Calculated properties

Crystal; Case; Functional; Remark; Change in adsorbate binding energy from the clean surface (positive = weakened, negative = strengthened) [eV]
Ru(dmbd)(CO)3 adsorbed on Ru(0001) precovered with 1.3 dmbd per nm²; 1.59 nm² cell, dmbd: 2,3-dimethylbutadiene; optB88-vdW//rev-vdW-DF2; "the same calculation in rev-vdW-DF2 missed its lab check on clean surfaces; a ligand is bound by another atom than usual; an adsorbed state may be short-lived"; -0.05
MoH2Cp2 adsorbed on Mo(110) precovered with 11.4 O per nm²; supercell area of 1.75 nm²; RPBE//rev-vdW-DF2; "the same calculation in rev-vdW-DF2 missed its lab check on clean surfaces; an adsorbed state may be short-lived; it may split as it lands; the layer has a lower arrangement that the search missed; it binds differently on the clean surface"; 1.48
H2(ads) on O-precovered Rh(111) with an O areal density of 9.9 × 10^14 cm⁻²; supercell area of 1.01 nm²; rev-vdW-DF2; "this method missed its lab check on clean surfaces; it may split as it lands; the search may have missed a lower arrangement of the layer; it binds differently on the clean surface"; 0.39
Ni(CO)4(ads) on (Al,Ni)-terminated NiAl(110) with preadsorbed Al (12.8 nm⁻²); supercell area of 0.94 nm²; optB88-vdW//rev-vdW-DF2; "the same calculation in rev-vdW-DF2 missed its lab check on clean surfaces; the surface itself rearranges; an adsorbed state may be short-lived; it binds differently on the clean surface"; -0.37
H adatom on Ir(111) precovered with 23.6 B atoms per nm²; supercell area of 1.61 nm²; RPBE//rev-vdW-DF2; "the same calculation in rev-vdW-DF2 missed its lab check on clean surfaces; the search may have missed a lower arrangement of the layer; the clean surface's cell may differ in width"; -0.26